Simulation summary

1. Sc2Ge (P4/nmm, tetragonal): r2SCAN meta-GGA shear modulus 60.1 GPa, Young's modulus 145 GPa, Poisson ratio 0.21, density 4.36 g/cm³, hydrostatic bulk modulus 82.3 GPa, universal anisotropy index 0.25
2. Co5V4 (I4/mmm, tetragonal): r2SCAN meta-GGA largest spin moment within a sphere 1.25 μB, best other order less best altermagnet -51 meV per magnetic atom
3. Pt3CoLa2Si4 (P-4m2, tetragonal): r2SCAN meta-GGA states at the Fermi level per eV per atom of its element (La 5d) 0.60, states at the Fermi level per eV per atom of its element (La 4f) 0.077, states at the Fermi level per eV per atom of its element (Co 3d) 0.59, states at the Fermi level per eV per atom of its element (Pt 5d) 0.19, states at the Fermi level per eV per atom of its element (Si 3p) 0.31
4. HgS (Pm-3n): r²SCAN+rVV10 electrons per atom (filled shells, Hg 5d) 9.9, band centre from the valence band top (filled shells, Hg 5d) -6.38 eV, electrons per atom (filled shells, S 3p) 5.0, band centre from the valence band top (filled shells, S 3p) -2.57 eV
5. Ba2GeAs2 (P2_1/c, monoclinic): r²SCAN+rVV10 bulk modulus 39 GPa
6. Ga4Cu3PdCa2 (P-4m2, tetragonal): r2SCAN meta-GGA width of hyperbolic range 0.00 eV, mean interband ε2 from 800 to 2500 nm 43
7. V3Bi3Sr2O14 (P-1, triclinic): r²SCAN shifted to the HSE06 gap onset of direct absorption at 1 per μm 4.30 eV, calculated onset above band gap 0.13 eV, onset of direct absorption at 10 per μm 4.49 eV, direct absorption at 589 nm 0.00 per μm, efficiency of an ideal solar cell 0.5 μm thick by direct absorption 0.0 %
8. Al2Ag4TiSc (P4/mmm, tetragonal): r2SCAN meta-GGA plasma frequency 3.89 eV, rms Fermi velocity 5.72 ×10⁵ m/s, resistivity times mean free path 19.1 ×10⁻¹⁶ Ω m², lowest plasma frequency 3.85 eV, highest plasma frequency 3.91 eV, resistivity times mean free path along best axis 18.7 ×10⁻¹⁶ Ω m²
9. Zn6Pt4Ba (P-6m2, hexagonal): r2SCAN meta-GGA permittivity at 633 nm (ε1) -12, permittivity at 633 nm (ε2) 19
10. ZnCuBaSi2 (I-4m2, tetragonal): r2SCAN meta-GGA plasma frequency 4.68 eV, rms Fermi velocity 7.20 ×10⁵ m/s, resistivity times mean free path 16.7 ×10⁻¹⁶ Ω m², lowest plasma frequency 4.32 eV, highest plasma frequency 4.85 eV, resistivity times mean free path along best axis 16.4 ×10⁻¹⁶ Ω m²
11. La3Si2O8Cl (C2/c, monoclinic): HSE06 hybrid DFT calculated band gap 6.92 eV
12. PaPb3Na2Se6 (C2/m, monoclinic): r²SCAN+rVV10 electrons per atom (filled shells, Pb 6s) 2.0, band centre from the valence band top (filled shells, Pb 6s) -8.09 eV, electrons per atom (filled shells, Pb 6p) 1.5, electrons per atom (filled shells, Pa 6d) 2.4, electrons per atom (filled shells, Pa 5f) 1.8, band centre from the valence band top (filled shells, Pa 5f) -0.96 eV
13. Pt6Pd5Sb (Immm, orthorhombic), Sb-121 Moessbauer spectrometry: r2SCAN meta-GGA isomer shift against InSb (Sb) 2.15 mm/s, quadrupole coupling (Sb) 1.04 mm/s, field gradient Vzz (Sb) -2.36 ×10²¹ V/m², field gradient's asymmetry (Sb) 0.13
14. RhNb3Ta4 (P4/mmm, tetragonal): r2SCAN meta-GGA electrons per atom (filled shells, Ta 5d) 3.9, band centre from the Fermi level (filled shells, Ta 5d) -2.00 eV, electrons per atom (filled shells, Nb 4d) 4.3, band centre from the Fermi level (filled shells, Nb 4d) -1.81 eV, electrons per atom (filled shells, Rh 4d) 8.2, band centre from the Fermi level (filled shells, Rh 4d) -3.43 eV
15. CaAg2Ga (Pnma): r2SCAN meta-GGA nearest neighbours (Ag–Ga) 2.63 Å, nearest neighbours (Ca–Ga) 3.11 Å
16. Al4Ga3AgLa2 (P-4m2, tetragonal): r2SCAN meta-GGA bulk modulus 79 GPa